Calculated properties

- rutile TiO2 (P42/mnm), Ir on Ti's site, charge 0, spin 1/2, about C2h symmetry, nucleus: Ir with 6 O at 1.96 to 2.02 Å, part of the defect and with the most spin: PBEsol on HSE06 geometries (remark: transition-metal guests' couplings missed their lab check; the orbital term is left out, and may be large; the isotropic part lacks core polarization) axial ¹⁹³Ir hyperfine coupling b (A∥ = a + 2b) -17.9 MHz
- gallium arsenide GaAs, Ir-on-Ga substitution, charge 0, spin 1, about Cs symmetry, nucleus: Ir with 4 As at 2.38 to 2.41 Å, part of the defect and with the most spin: DFT-HSE06 (remark: transition-metal guests' couplings missed their lab check; the ground state is unsure; the orbital term is left out, and may be large; the isotropic part lacks core polarization; in a test radical the isotropic part was over 25% off the all-electron value) axial ¹⁹³Ir hyperfine coupling b (A∥ = a + 2b) -10.9 MHz
- gallium nitride GaN, Ir-on-Ga substitution, charge 0, spin 1, about Cs symmetry, nucleus: Ir with 4 N at 2.02 to 2.13 Å, part of the defect and with the most spin: DD-PBE0 on HSE06 geometries (remark: transition-metal guests' couplings missed their lab check; the orbital term is left out, and may be large; the isotropic part lacks core polarization) axial ¹⁹³Ir hyperfine coupling b (A∥ = a + 2b) -16.3 MHz